DFT results

compound, symmetry, system, functional, volume [Å³/atom]
AgGe3Sr, I4mm, -, HISS, 21.8
ordered MgNi2As0.5P1.5, Amm2, -, GGA-PBEsol, 13.6
PbZn3S4, I-42m, -, r²SCAN, 22.8
O8P2SrZr, P-3, -, HSE, 14.2
CsFr3H4Pt2, Amm2, +1.5% biaxial strain in the (100) plane, r²SCAN, 28.2
Cu2LaNi3, P6/mmm, -, SG4, 14.2
AlAsB3N3, Pm, -, LDA, 9.8
HNaRb2Te, P4/mmm, -, GGA-PBEsol, 30.3
LaSnSiSb, Pmmm, -, r²SCAN, 25.5
CdP2Si chalcopyrite, -, -1% biaxial strain in the (001) plane, PET-OMat-S (machine-learned potential), 21.5
AgGa2Ti2Zn, P-6m2, at 12 GPa, rev-vdW-DF2, 14.5
CaF6K2Na, Fm-3m, at 6 GPa, optB88-vdW, 15.0